Computed values

We ran r²SCAN+rVV10 on an m-ZrO2 (001) slab in vacuum (P21/c, 6 cation layers) (2×1, bare, 1 La for Zr and 1 interstitial H per cell (54 Å²), dopants in the cation layer just beneath the outermost one) (remark: not checked against measurements) and found that its avg. effective CN of La is 6.8, its ⟨d_bond⟩ of La is 2.421 angstrom, its average Bader charge on the lanthanum atoms is 2.15 e, its closest La···H contact distance is 3.06 angstrom and its average change in bond vectors far from the dopants is 0.02 angstrom. When a free-standing (100) film of 6 cation layers cut from polar orthorhombic (Pca21) HfO2 (polar axis c, 1×2 cell, bare, doped with 1 La for Hf and 1 F for O per 51 Å² cell, dopants in the second cation layer) is calculated with r²SCAN+rVV10 (remark: not checked against measurements), the avg. effective CN of La is 7.6, the ⟨d_bond⟩ of La is 2.412 angstrom, the average Bader charge on the lanthanum atoms is 2.18 e, the mean F–cation coordination number is 3, the ⟨d_bond⟩ of F is 2.270 angstrom and the average Bader charge on the fluorine atoms is -0.80 e.